Simulation summary

hydroxylated monoclinic HfO2(-111), with 2.3 terminal OH and 2.3 bridging OH per nm², C atom (in C7H12HfNO; bonded to 3 H and N; one of 2 alike) of the adsorbed product of the step O-Hf(C5H5)(NMe2)2* + H2O → O-Hf(C5H5)(NMe2)(OH)* + HNMe2 (earlier: HfCp(NMe2)3 binds at O-H and loses NMe2 as HNMe2), coverage 0.76 per nm² by HSE06 ΔSCF on r2SCAN+rVV10 geometries (remark: not checked against measurements; the product may have lower forms) → shift in C 1s core-electron binding energy (CEBE) from C coordinated to 3 H and one N in an isolated HfCp(NMe2)3 molecule -0.57 eV
(2×2)-O/Ru(0001) (0.25 ML, hcp hollow), C atom (bonded to H, 2 C and Ru, and to Ru of the surface) of intact adsorbed Ru(EtCp)2, θ = 0.99 nm⁻² by RPBE ΔSCF on r2SCAN+rVV10 geometries (remark: not checked against measurements) → shift in carbon 1s binding energy from that of carbon bonded to H, 2 C and Ru in gaseous bis(ethylcyclopentadienyl)ruthenium, 1.43, 1.43 and 2.18 Å from its non-hydrogen neighbors, once the adsorbate-free surface's work function is added -0.28 eV
bare CoSi2(111), ending in a Si-Co-Si trilayer, C atom (bonded to 3 H and C; C-C 1.52 Å) of intact adsorbed acetylacetone (enol), coverage 0.91 per nm² by r2SCAN ΔSCF on r2SCAN+rVV10 geometries (remark: not checked against measurements) → core-level C 1s binding-energy shift (relative to C bonded to 3 H and C in gaseous Hacac, 1.50 Å from its heavy neighbour, after adding the adsorbate-free surface's work function) -1.35 eV, initial-state part of the C 1s shift (relative to C bonded to 3 H and C in gaseous Hacac, 1.50 Å from its heavy neighbour, after adding the adsorbate-free surface's work function) 0.95 eV, final-state (screening) part of the C 1s shift (relative to C bonded to 3 H and C in gaseous Hacac, 1.50 Å from its heavy neighbour, after adding the adsorbate-free surface's work function) -2.30 eV
α-cristobalite SiO2(101) with 4.9 single silanols per nm², C atom (in C12H15HfO; bonded to 3 H and C; one of 2 alike) of the adsorbed product of the step O-Hf(MeCp)2(OMe)* + H2O + H2O → O-Hf(MeCp)2(OH)* + MeOH + H2O (earlier: Hf(MeCp)2Me(OMe) binds at O-H and loses Me as CH4), coverage 0.61 per nm² by PBEsol ΔSCF on r2SCAN+rVV10 geometries (remark: not checked against measurements; the product may have lower forms) → core-level C 1s binding-energy shift (relative to C bonded to 3 H and C in gaseous Hf(MeCp)2Me(OMe)) 0.20 eV